DFT results

crystal, symmetry, case, theory, remark, result
Cs₄Li₄Cu₂Ga₂Se₅S₃ (110), "P1, #1", -, r2SCAN, -, specific surface energy 0.3 J/m²
Ti₆Ru₇Be (022̄1), "R3̄, #148", -, r2SCAN, -, workfunction 4.2 eV
Zn₄In₃Ga₃As₆Te₄, "P1, #1", -, r2SCAN+rVV10, -, B0 60 GPa
NbCu3Bi10, I4/m, -, r2SCAN+U, -, magnetic moment 0.0 Bohr magnetons per atom
ScMo₃, "P3m1, #156", -, r2SCAN, -, calculated Eg 0.0 eV
Mg₃WO₆ (112̄0), "R3, #146", against: GaN, "HSE06, as a correction to r2SCAN", a learned potential puts a cut that couldn't be used 0.52 J/m² lower, HSE06 ionization potential 8.59 eV; electron affinity χ calculated with HSE06 3.66 eV
Ni3(Se2O7)(SeO4)2, C2/c, -, r2SCAN+U+rVV10, -, volume 13 Å³/atom
HgCd2SeS2, Cmc21, -, r2SCAN, -, optical dielectric constant calculated with r2SCAN 6.80
Fe4Sn2B, I4/mcm, -, r2SCAN, -, E_form 0.0 eV per atom
La₆Nd₄Ir₂₃, "R3̄m, #166", -, r2SCAN, 4f moments left out, magnetic moment 0.0 Bohr magnetons per atom
KSc₅As₄Te₂, "P3̄m1, #164", -, r2SCAN, -, surface energy weighted by Wulff facet area fractions 0.53 J/m²; Wulff area fraction of the main facet family 83 %; flatness of the crystal's equilibrium form 1.18; elongation of the equilibrium crystal shape 1; Wulff crystal sphericity 0.84; formation energy of a 5 nm nanoparticle -1.404 eV per atom
B₂CS, "Pmc2₁, #26", -, r2SCAN, -, magnetic moment 0.0 Bohr magnetons per atom
Bi₂CoIrSe₂, "P2₁, #4", -, r2SCAN+rVV10, -, elastic shear modulus 75 GPa; modulus of elasticity 185 GPa
MgNbO₃, "P1̄, #2", NM calculation, r2SCAN, -, ρ_calc 4.94 g/cm^3; cohesive energy 6.17 eV per atom
Y₁₀Rh₃Pd₂₇, "I4, #79", point defect Cᵢ, r2SCAN, -, C binding energy (one added atom) 1.74 eV; volume occupied by a single inserted C atom 4.0 Å³; change in total magnetic moment of the cell on adding one C atom -2.37 μB
pyrochlore La₂Ce₂O₇ (211), -, -, r2SCAN+rVV10, -, specific surface energy 1.3 J/m²
Cs₂Cu₂TiSiO₆, "P2/c, #13", -, r2SCAN+rVV10, -, E_form -2.2 eV per atom
NaTcO₃ (011), "P2₁/m, #11", -, r2SCAN, -, specific surface energy 0.8 J/m²
Ag₂CdSiSeS₃, "Cm, #8", -, r2SCAN, -, optical dielectric constant calculated with r2SCAN 6.16
MgZn₃, "P6₃/mmc, #194", -, r2SCAN+rVV10, -, calculated Eg 0.0 eV
Cs₁₀Ag₅MnTa₄Te₂₀, "C2/c, #15", -, r2SCAN+rVV10, -, magnetic moment 0.0 Bohr magnetons per atom
CeHfO₄, "C2/c, #15", -, r2SCAN, -, ρ_calc 8.29 g/cm^3; cohesive energy 7.32 eV per atom
MgMnTa4O12, Cmmm, (010) surface, r2SCAN, -, ionization potential 6.1 eV
ZnAlSiN₃, "P2₁, #4", point defect Vac_N, the study of a defect in HSE06 (with r2SCAN's lattice and size correction), -, depth of the defect donor level from the conduction band edge (HSE06 hybrid functional) 1.43 eV; defect acceptor charge transition level (CTL) relative to EV from the HSE06 hybrid functional 3.94 eV; ΔE between deepest V_anion level and nearest band edge (HSE06) 1.43 eV
Mn₂Ga₂S₅, "P3̄m1, #164", -, r2SCAN+rVV10, -, interlayer slip barrier per unit area 1.62 meV/Å²; barrier height for layer gliding (at the higher-barrier gap where there are two) 1.62 meV/Å²
Hf₃Bi₂, "I4/mmm, #139", -, optB86b-vdW, -, ρ_calc 13.07 g/cm^3; energy relative to competing phases 78 meV atom⁻¹; density of states at the Fermi energy 0.62 per eV per atom
Sc2VO5, Cmc21, -, r2SCAN+rVV10, the magnetic order is undecided, magnetic moment 0.1 Bohr magnetons per atom
W₂Ru₃Os₃, "P3̄m1, #164", -, PBEsol, -, ρ_calc 18.28 g/cm^3; energy relative to competing phases 7 meV atom⁻¹; density of states at the Fermi energy 0.89 per eV per atom
Mg₄Hf₇N₁₂ (001), "C2, #5", -, r2SCAN, may be polar, specific surface energy 1.5 J/m²
Li₂PtSb, "F4̄3m, #216", -, r2SCAN+rVV10, -, E_form -0.7 eV per atom
SrSmGaO₄, "Pna2₁, #33", -, r2SCAN, -, "electron density-of-states effective mass 0.46 m0; m*_DOS,h 6.18 m0; averaged hole mass from the r2SCAN meta-GGA 2.14 m0; minimum CB to CB+1 separation ΔE_min around the CBM 0.22 eV; minimum directional electron effective mass 0.38 m0; heaviest principal electron mass 0.70 m0"
Ag₃S₂O₇, "P1̄, #2", -, r2SCAN, -, ρ_calc 4.83 g/cm^3; energy relative to competing phases 31 meV atom⁻¹; cohesive energy 3.85 eV per atom